Simulation summary

rVV10 predicts that the tin vanadium sulfide SnVS$_4$ in P$\bar{3}$m1, no. 164 has a magnetic moment of 0.17 Bohr magnetons per atom.
DD-r²SCANH predicts that SrTiV2O8 in P-3m1 (+3.6% biaxial strain in the (11-20) plane) has a calculated VBM–CBM gap of 4.44 eV.
DFT-PBEsol predicts that Rb3ErV2O8 in P-3m1 (+2.4% biaxial strain in the (11-20) plane) (remark: not the ground state) has a length of lattice vector a of 6.045 Å, a cell length c of 7.980 Å, a calculated density of 4.372 g/cm³, an avg. NN distance r$_{NN}$ of 2.006 Å, a shortest Er nearest-neighbour distance of 2.231 Å and a distance from Er to its farthest first-shell neighbor of 2.268 Å.
AM05 predicts that intermetallic CrGa in Pm$\bar{3}$m, no. 221 (+0.8% [111] uniaxial strain) has a magnetic moment of 0.00 Bohr magnetons per atom.
DFT-HSE06 gives the zirconium iridium arsenide ZrIrAs in P4/nmm, no. 129 a volume of 19.8 Å3/atom.
DFT-r2SCAN predicts that intermetallic NbPt$_6$Zn in Amm2, no. 38 has a volume of 15.2 Å3/atom.
DFT-r2SCAN predicts that HfZrTi2Pd2 in I4/mmm (I4/mmm order with 80% unlike pairs) has a heat of formation of -0.47 eV per atom.
DFT-PBEsol predicts that intermetallic NbAgCu$_4$ in F$\bar{4}$3m, no. 216 has a heat of formation of 0.08 eV per atom.
DFT (LDA) gives intermetallic MnGaAl$_3$ in Imma, no. 74 (opposite spins on successive (110) layers) a magnetic moment of 0.00 Bohr magnetons per atom.
Hartree-Fock gives As$_2$Ga$_5$N$_3$ in C2, no. 5 a calculated VBM–CBM gap of 7.85 eV.
DFT-PBEsol predicts that intermetallic Ti$_2$Co$_5$NiAl$_4$ in I4/mmm, no. 139 (+0.5% [001] uniaxial strain) has a volume of 11.9 Å3/atom.
DFT-PBEsol gives CsCr5Se8 in C2/m (at 0.5 GPa) a magnetic moment of 1.07 Bohr magnetons per atom.
rVV10 gives C$_6$H$_4$Br$_2$O$_2$S in Pc, no. 7 ((001)-plane biaxial strain: +1%) a strain-induced change in total energy of 0.195 meV atom⁻¹ and an average in-plane stress (tensile positive) of 0.217 GPa.
DFT-r2SCAN predicts that TaMoCo3Cu in R3m has a near-Fermi-level density of states (DOS, window half-width ≈ 0.2 eV) of 0.902 states/eV per atom, a spin polarization near the Fermi level of -6.48 % and a maximum spin magnetic moment on a single atom of 1.904 μ_B.
PET-OMat-S (machine-learned potential) predicts that MgHg5S2Te4 in P3m1 has a heat of formation of -0.23 eV per atom.
GFN1-xTB (tight binding) predicts that CGe$_7$ in P$\bar{4}$3m, no. 215 has a Poisson's ratio (Hill) of 0.312, an empirical-model Hv of 5.453 GPa, a longitudinal acoustic velocity (polycrystalline average) of 5.097 km s⁻¹, a v$_t$ (polycrystal) of 2.666 km s⁻¹ and an elastic-constant Debye temperature T$_D$ of 320.5 K.
HSE06+BSE predicts that the lanthanum silver titanium oxide LaAgTiO$_4$ in P4/nmm, no. 129 has a BSE refractive index at 589 nm of 2.310.
DFT-r2SCAN gives intermetallic WRu$_3$ in Imm2, no. 44 a length of lattice vector a of 2.747 Å, a cell parameter along the b axis of 8.685 Å, a cell length c of 4.741 Å, a calculated density of 14.30 g/cm³, an avg. NN distance r$_{NN}$ of 2.669 Å and a shortest Ru nearest-neighbour distance of 2.665 Å.
DFT-HSE06 predicts that BeCdHg$_4$Te$_8$Zn$_2$ in Cm, no. 8 has a calculated VBM–CBM gap of 0.78 eV.
MACE-MPA-0 (machine-learned potential) gives Br$_2$H$_4$O$_2$Pb in C2/m, no. 12 (remark: doubtful: it relaxed to a cell whose proportions differ from the given one's by over 8%) a lowest zone-center optical phonon frequency (negative if imaginary) of 20.92 1/cm.
DFT-PBEsol gives intermetallic CrFe$_2$Rh in I4/mmm, no. 139 (remark: doubtful) a lowest zone-center optical phonon frequency (negative if imaginary) of 176.2 1/cm.
AM05 gives HNbSSe in R3m, no. 160 (-1.5% [11$\bar{2}$0] uniaxial strain) a reciprocal of the direction-averaged inverse hole effective mass of 0.814 mₑ.
RPA@r²SCAN predicts that intermetallic CoAu$_3$Al$_4$ in P$\bar{3}$m1, no. 164 has a heat of formation of -0.24 eV per atom.
DFT (LDA) predicts that wurtzite aluminum antimonide in P6$_3$mc, no. 186 has a ΔE relative to Pa$\bar{3}$ of -83.66 meV atom⁻¹.